DFT results

[r2SCAN meta-GGA] Sc6CoGa5 (Cmmm): mean Bader basin volume (Sc) = 11.9 Å³, mean Bader basin volume (Co) = 21.8 Å³, mean Bader basin volume (Ga) = 25.1 Å³
[r2SCAN+U+rVV10] potassium titanium iodide KTiI3 (P1): electron mass (along a) = 19 m_e
[r2SCAN meta-GGA] TaFeRu2 intermetallic (P4/mmm): resistivity times mean free path along worst axis = 51.4 ×10⁻¹⁶ Ω m²
[r2SCAN+rVV10] C24H28N4O14 (P1): mean electron mass = 6.90 m_e
[r2SCAN meta-GGA] Ba2Mg6ZnGa intermetallic (R-3m): elastic constant (C11) = 57.3 GPa, elastic constant (C12) = 16.1 GPa, elastic constant (C13) = 18.9 GPa, elastic constant (C33) = 54.8 GPa, elastic constant (C44) = 26.3 GPa, elastic constant (C14) = -4.2 GPa
[r2SCAN meta-GGA] lithium neodymium germanide Li2Nd2Ge3 (Cmcm): interband ε2 (0.5 eV) = 36, interband ε2 (0.75 eV) = 26, interband ε2 (1 eV) = 19, interband ε2 (1.25 eV) = 15, interband ε2 (1.5 eV) = 15, interband ε2 (2 eV) = 19
[r2SCAN meta-GGA] Ti4V (P-1) (remark: metallic, and in good metals electrons carry most of the heat): bulk over shear modulus = 3.40, longitudinal sound speed = 5.67 km/s, transverse sound speed = 2.61 km/s, mean sound speed = 2.94 km/s, Debye temperature = 342 K, minimum lattice thermal conductivity = 0.93 W/(m K)
[r2SCAN meta-GGA] Er3CuSiS7 (P63): distance to the next valence band = 0.00 eV
[r2SCAN meta-GGA] vanadium chromium cobalt silicide VCrCoSi (F-43m): permittivity at 633 nm (ε1) = 12, permittivity at 633 nm (ε2) = 23
[r2SCAN meta-GGA] LaCu2Zn2 intermetallic (I4/mmm): field gradient Vzz (La) = 3.84 ×10²¹ V/m², field gradient's asymmetry (La) = 0.00, quadrupole coupling size (La) = 19.1 MHz, highest NQR line (La) = 4.10 MHz, field gradient Vzz (Cu) = -2.83 ×10²¹ V/m², field gradient's asymmetry (Cu) = 0.00
[r2SCAN+rVV10] La6As3P2Te (C2/m): calculated band gap with spin-orbit coupling = 0.00 eV
[r2SCAN meta-GGA] Mg4IrPtGe2 (P-6m2): resistivity times mean free path along worst axis = 703 ×10⁻¹⁶ Ω m²
[r2SCAN+rVV10] calcium scandium telluride CaScTe2 (R-3m): quadrupole coupling size (Sc) = 1.95 MHz, highest NQR line (Sc) = 0.419 MHz, field gradient Vzz (Te) = -0.03 ×10²¹ V/m²
[r2SCAN meta-GGA] Ni14IrCu intermetallic (Amm2): magnetisation = 0.71 T, spin polarisation at Fermi level = -72 %
[r2SCAN+U] AgCuPu2O8 (P-1): energy above hull = 157 meV/atom, density = 8.43 g/cm³
[r2SCAN+rVV10 shifted to the HSE06 gap] K3NpCl6 (R-3): refractive index at 589 nm (across c) = 1.58, refractive index at 589 nm (along c) = 1.60